Computed values

| Formula | Space group | Case | Theory | Result |
|---|---|---|---|---|
| HfGe2 | C2/c | Zr substituting for Hf, 1 in 10 | r2SCAN meta-GGA | unit-cell parameter a 3.789 Å; b 15.06 Å; length of lattice vector c 3.750 Å; mean dopant–neighbour distance over the 10 closest atoms 2.886 Å; atomic volume change ΔΩ/Ω0 0.240 % |
| ordered In0.875Ga0.125Se | #160 | - | r2SCAN+rVV10 | V/N 28.8 Å3/atom |